Sr2Ag2IrO6 (C2/m, #12) | r²SCAN | electron effective mass 7.80 m_e
CH5MnO4P (Pnma) | r²SCAN+rVV10 | electron effective mass 0.54 m_e
Mn3OF6 (P1) | r²SCAN+U | electron effective mass 19.00 m_e
PdTiO4 (I41md) | r²SCAN | electron effective mass 1.00 m_e
KCd4AsP2 (R-3m, #166) | r²SCAN+rVV10 | electron effective mass 0.06 m_e
K7SrLu2B15O30 (R32) | r²SCAN | electron effective mass 0.63 m_e
SrDySi4N7 (P63mc) | r²SCAN | electron effective mass 0.48 m_e
BaSn3S4 (Cmcm, #63) | r²SCAN+rVV10 | electron effective mass 0.30 m_e